Computed values

We ran HSE06 hybrid DFT on Ag on the Hf site in ordered Hf₀.₅Zr₀.₅O₂ (P-1) (alloy with an ordered atomic arrangement) and found that its nearest-neighbour Ag–O distance, charge state +1 is 1.95 Å, its Ag displacement from the ideal lattice site, charge state +1 is 0.64 Å, its nearest-neighbour Ag–O distance, charge state -1 is 1.94 Å, its Ag displacement from the ideal lattice site, charge state -1 is 0.72 Å, its nearest-neighbour Ag–O distance, charge state -2 is 2.06 Å and its Ag displacement from the ideal lattice site, charge state -2 is 0.51 Å.
When Ag on the Dy site in cubic dysprosium sesquioxide (substitutional site 8a, coordination number 6 with O ligands, mean bond length at the site 2.28 Å) is calculated with HSE06 hybrid DFT, the nearest-neighbour Ag–O distance, charge state +2 is 2.03 Å, the Ag displacement from the ideal lattice site, charge state +2 is 0.00 Å, the nearest-neighbour Ag–O distance, charge state +1 is 2.05 Å, the Ag displacement from the ideal lattice site, charge state +1 is 0.00 Å, the nearest-neighbour Ag–O distance, charge state 0 is 2.24 Å and the Ag displacement from the ideal lattice site, charge state 0 is 0.00 Å.